DFT results

gas-phase reaction BH2F → BH + HF; ωB97M-V//PBE0-D3(BJ) (remark: not checked against measurements; the saddle lies below the separated products); one-step enthalpy of the transition state relative to the reactants at 298 K: 474.2 kJ/mol; ΔG‡ (298 K, 1 bar), one step: 470 kJ/mol; ΔG‡ (500 K, 1 bar), one step: 467 kJ/mol; ΔG‡ (700 K, 1 bar), one step: 463 kJ/mol
amorphous InGaZnO4 of low density (5.24 g/cm³), O atom (bonded to 2 Ga and 1 Zn; 3.40 Å from the defect) at interstitial H (charge -1; as a hydroxyl; nearest metals Ga at 2.4 Å, Zn at 2.5 Å, Ga at 3.1 Å, Ga at 3.6 Å and Zn at 3.6 Å); r2SCAN (remark: not checked against measurements; a learned potential made the glass; it may ionize in a larger cell; metals trap two of the electrons, and in HSE06 such forms are almost never as stable as charge +1; includes a lasting rearrangement of the glass; without the cell's charged background, about 0.2 eV higher per unit of positive charge; with the core hole its sign may differ); initial-state oxygen 1s core-electron binding energy minus its mean value in the film without defects: -0.03 eV; initial-state O 1s core-level shift (CLS) from the same atom's binding energy in the pristine structure: -0.22 eV